Task: estimate the DFT-r2SCAN result for Bi3Sr6IBr2 [C2/m, #12].
Answer: ΔE_f -1.60 eV per atom

Task: estimate the DFT-PBEsol result for Cu7Al [P-6m2].
Answer: computed band gap E_g 0.00 eV